| Crystal | Space group | Method | Average nearest-neighbor distance around Pb (CN = 3) [Å] |
|---|---|---|---|
| GePbSi3C4Sn | P1 | DFT-r2SCAN | 2.318 |
| lead titanium oxide Pb2Ti3O8 | C2/m | DFT-HSE06 | 2.282 |